Computed values

r2SCAN predicts that the (11$\bar{2}$0) facet of rhombohedral AlAg$_{3}$ (R$\bar{3}$m) (film thickness 5.8 Å) has a work function of 4.04 eV.